At the r²SCAN level, an O atom (bonded to 2 In and 1 Ga; 2.60 Å from the defect) at an O vacancy holding one H (charge -1; as H on metal; the missing O was bonded to 2 In and 2 Ga; nearest metals Ga at 1.8 Å, Ga at 2.3 Å, In at 2.5 Å, Zn at 3.4 Å and In at 3.5 Å) in a-InGaZnO4 (cooling rate 270 K/ps) (remark: not checked against measurements; a learned potential made the glass; the structure isn't a minimum in HSE06; it may ionize in a larger cell; metals trap two of the electrons, and in HSE06 such forms are almost never as stable as charge +1; includes a lasting rearrangement of the glass; without the cell's charged background, about 0.2 eV higher per unit of positive charge; with the core hole its sign may differ) shows an initial-state oxygen 1s core-electron binding energy minus its mean value in the film without defects of -0.50 eV and an initial-state contribution to the O 1s binding energy shift, referenced to the same atom with no defect present of -0.14 eV.
According to r2SCAN + defect scattering theory, a substitutional Ru dopant (Ru_Ta) in tantalum [No. 229] has a residual resistivity increase per at.% of defects, dilute limit of 1.86 μΩ cm per at.%.
At the r2SCAN-D4/SMD//B3LYP-D4 with 12 explicit outer waters level, the aqueous equilibrium [Hf(OH)4(H2O)2] + HCO3⁻ + H⁺ ⇌ [Hf(CO3)(OH)2(H2O)3] + H2O (ligand, in any protonation state: carbonate) (remark: not checked against measurements, and ωB97M-V/SMD's mean absolute error on binding constants is 1.8 log units) shows a common logarithm of the reaction equilibrium constant at 25 °C of 9.1.
According to r2SCAN+rVV10, an N atom (in C8H22HfN3; bonded to 2 C and Hf; one of 2 alike) of the adsorbed product of the step O-Hf(NEt2)3* + NH3 → O-Hf(NH2)(NEt2)2* + HNEt2 (earlier: Hf(NEt2)4 binds at O-H and loses NEt2 as HNEt2) on (101) surface of α-cristobalite SiO2 with a single-silanol density of 4.9 nm⁻² (coverage 0.61 × 10¹⁴ cm⁻²) (remark: the product may have lower forms) has a minimum bond distance r_min(N–C) of 1.45 angstrom, a max. N-C bond distance of 1.47 angstrom, an interatomic distance between bonded N and Hf atoms of 2.01 angstrom and a height relative to the topmost heavy atom of the surface before adsorption of 2.6 angstrom.
At the transition-state theory on optB88-vdW//r2SCAN+rVV10 level, the reaction Mo(NtBu)2(NMe2)2 → Mo(NtBu)(NMe2)2* + NtBu* (Mo(NtBu)2(NMe2)2 = bis(tert-butylimido)bis(dimethylamido)molybdenum) at a full inhibitor layer of butylphosphonic acid (bound by BuPO3H2 → PC4H10O3* + ½ H2; 5.9 per nm²), less one molecule per cell, on bare (110) face of molybdenum (surface cell area 1.54 nm², p = 10 Pa) (remark: not checked against measurements; a structure isn't fully relaxed; a surface atom is drawn up, over an unknown barrier; from a constrained structure, not a true saddle; its electronic state is in doubt; the reference layer relaxed to a lower form; with estimated vibrations) shows a common logarithm of the forward reaction rate coefficient (per second, from the adsorbed state) at 250 °C of -59.5.
According to r²SCAN, NiSi2 (fluorite, C1), Σ11 (113)[1-10] symmetric tilt GB, Cl on Si site (substitutional at a Si site 2.8 Å from the GB plane, one solute per 0.72 nm²) (remark: not checked against measurements) has an E_seg vs. substitutional solute in bulk NiSi2 (E_seg < 0: segregation favored) of -0.79 eV.
At the ωB97M-V//ωB97X-D3(BJ) level, an intermediate in the gas-phase ligand-exchange reaction Nb(CH3)3Cl2 + AlH3 → NbH(CH3)3Cl + AlH2Cl (spin singlet, original and newly formed bonds coexisting) (remark: not checked against measurements) shows a relative enthalpy ΔH at 298 K (isolated reactants taken as zero) of -102.4 kJ mol⁻¹.
According to r2SCAN+rVV10//rev-vdW-DF2, CCHCHCHC(a) → CHCHCHC(a) + C(a) on Ru(0001) precovered with 9.8 × 10¹⁴ O atoms/cm² (1.02 nm² of surface per periodic cell) (remark: the same calculation in rev-vdW-DF2 missed its lab check on clean surfaces' barriers; the barrier may be too low, as DFT didn't follow the whole path) has an activation barrier relative to the adsorbed reactant of 2.58 eV, an activation barrier for the back reaction starting from separately adsorbed products of 1.18 eV and a transition-state energy relative to that on the clean surface, both referenced to the gas phase of 2.68 eV.
According to ωB97M-V//ωB97X-D3(BJ), the gas-phase DEA reaction ScHCl2 + e⁻ → ScCl2⁻ + H (remark: not checked against measurements) has an E_th (thermochemical, 0 K) of 1.40 eV.
At the DFT-LDA level, Hf0.5Zr0.5O2:Co (6.25 cat%) in the monoclinic P21/c phase with compensating V_O on 3.12% of sites (fully relaxed Hf15Zr15Co2O62 supercell, one special quasi-random structure) (remark: not checked against measurements) shows a smallest pseudocubic lattice constant of 5.076 angstrom, an intermediate pseudocubic lattice parameter of 5.132 angstrom and a longest pseudocubic lattice parameter of 5.235 angstrom.
According to r2SCAN+rVV10, the reaction Ge-O + H2O → Ge-OH + H-O of one molecule with one Ge-O bond in amorphous GeO2 (mean over 3 typical bonds) (remark: barely checked against measurements; a learned potential made the glass; probably about 0.2 eV too low, to judge by coupled cluster on molecules; at some sites the attacked bond doesn't fully break; at some sites it includes the molecule's move from another atom, where it may react more easily) has an E_TS − E(lowest state of the molecule beside the bond) of 1.37 eV.
According to r2SCAN+rVV10, the etch step CH3Cl(g) → CH3 (on 1 O) + Cl (on 2 In) (CH3Cl breaking its C-Cl bond) on clean (111) face of In2O3 in the bixbyite structure (computational cell spanning 1.78 nm² in the surface plane) (remark: charges from the smooth valence density) has a Σq_Bader (gas-derived atoms, TS) of -0.09 e and a summed Bader partial charge of the atoms supplied by the gas (after reaction, before product desorption) of -0.13 e.
At the rev-vdW-DF2//r2SCAN+rVV10 level, the removal of one surface atom as SiF(g) on silicon (100)-(2×1) whose dimers each hold one OH and one hydrogen, all OH on the same side of the row, after 2.5 OH per nm² are replaced by fluorine (simulation cell with a 1.18 nm² cross-section parallel to the surface) (remark: not checked against measurements; an upper bound) shows a removal energy at the easiest site found, with any ligands taken from the surface of 5.64 eV.
According to r²SCAN, the 48 Zn atoms in a-Ga-Zn-O (cation ratio Ga:Zn = 1:2) (non-defective cell, melt-quench realization 1) (remark: such values missed their lab check; a learned potential made the glass) has a mean absolute ⁶⁷Zn NQCC (C_Q) over all Zn nuclei of 21.5 MHz, a mean zinc-67 quadrupolar coupling magnitude C_Q for the 41 atoms with 4 oxygen nearest neighbours of 21.0 MHz and a mean zinc-67 quadrupolar coupling magnitude C_Q for the 6 atoms with 5 oxygen nearest neighbours of 19.5 MHz.
At the HSE06 on r2SCAN+rVV10 geometries level, rutile-type TiO2 with 4 Hf substituted for Ti per 8 formula units (one SQS realization, zero-stress geometry, s.g. Cm) (remark: not checked against measurements) shows a calculated E_gap of 3.99 eV.
According to r2SCAN-D4//ωB97X-D3(BJ), the gas-phase dissociative ionization e⁻ + Ni(EtCp)H → Ni(EtCp) + H⁺ + 2 e⁻ (remark: not checked against measurements) has an E_th (thermochemical, 0 K) of 16.81 eV.
According to rev-vdW-DF2, the splitting of surface-bound OH into adsorbed hydrogen and oxygen atoms on Ni/Si-terminated NiSi(111) (remark: this method missed its lab check) has an activation barrier relative to the adsorbed reactant of 0.93 eV.
According to transition-state theory on RPBE//r2SCAN+rVV10, the ligand transfer F* + HI → I* + HF, which hands I to a top Al atom (originally bonded to 3 O and 3 F) on fluorinated (0001)-oriented alpha-phase Al2O3, fluorine areal density 15.3×10¹⁴ cm⁻² (simulation cell with a 1.37 nm² cross-section parallel to the surface) (remark: r2SCAN+rVV10 missed its lab check on barriers; a lower path may exist) has a common logarithm of the reaction frequency per free site in s⁻¹ at 150 °C, gas supplied at 1 Torr of -44.9, a common logarithm of the reaction frequency per free site in s⁻¹ at 250 °C, gas supplied at 1 Torr of -35.7 and a common logarithm of the reaction frequency per free site in s⁻¹ at 350 °C, gas supplied at 1 Torr of -29.4.
At the LAK on r2SCAN geometries level, an O atom (bonded to 1 Ga and 2 Zn; 3.00 Å from the defect) at an O vacancy holding one H (charge +1; as H on metal; the missing O was bonded to 1 Ga and 3 Zn; nearest metals Zn at 1.5 Å, Zn at 2.1 Å, Zn at 2.1 Å, Ga at 2.4 Å and Zn at 3.4 Å) in a-Ga-Zn-O (cation ratio Ga:Zn = 1:5) (remark: such values missed their lab check; a learned potential made the glass; the sign means little, as η is near 1) shows a ¹⁷O NMR quadrupolar coupling parameter C_Q of -4.16 MHz.
At the r²SCAN level, a Ga atom (bonded to 4 O; to 5 O without the defect; 2.45 Å from the defect) at an O vacancy holding two H (charge +2; as one H on metal and a hydroxyl; the missing O was bonded to 1 Ga and 3 Zn; nearest metals Zn at 1.8 Å, Zn at 1.9 Å, Zn at 2.1 Å, Ga at 2.4 Å and In at 3.4 Å) in amorphous oxide with a metal composition of In:Ga:Zn = 1:2:1 (remark: such values missed their lab check; a learned potential made the glass) shows a ⁷¹Ga C_Q of 13.9 MHz and an EFG asymmetry parameter η of 0.84.
At the r²SCAN level, an In atom (bonded to 5 O at 2.06 to 2.31 Å) in amorphous oxide with a metal composition of In:Ga:Zn = 5:1:3 (non-defective cell, melt-quench realization 3) (remark: such values missed their lab check, which had only other elements; a learned potential made the glass) shows a C_Q (e²qQ/h) of ¹¹⁵In of 329 MHz and an EFG asymmetry parameter η of 0.27.
At the HSE06-D3(BJ)//r2SCAN+rVV10 with a CCSD(T) cluster correction level, the etch step (*N)SiF3 + H2O(g) → *NH + SiF3(OH)(g) (H2O breaking the last Si-N back bond; once the site has reacted with 2 HF; the site also has a dative bond to *NH2) on a-Si3N4 surface at coverages of 4.3 nm⁻² for NH2 and 4.3 nm⁻² for NH (pentacoordinate Si, starting bonds 1.61/1.61/1.63 Å to F and 1.73/2.15 Å to N, dissociation of the 1.73 Å bond, 1.16 nm² per cell) (remark: not checked against measurements; one patch of a glass that a learned potential made; one site of one small amorphous model; the surface is metastable, as it has a lower form) shows an E_ads of the reactant (negative if bound) of -0.39 eV.
At the r2SCAN-D4//ωB97X-D3(BJ) level, the gas-phase dissociative electron attachment e⁻ + AlCl(OEt) → AlCl + OEt⁻ (remark: not checked against measurements) shows an E_th (thermochemical, 0 K) of 1.41 eV.
According to r2SCAN+rVV10, initially bare wurtzite ZnO(10-10), after adsorbing 1.5 H per nm² (1.34 nm² cell) has a back bonds broken per computational cell of 0.0.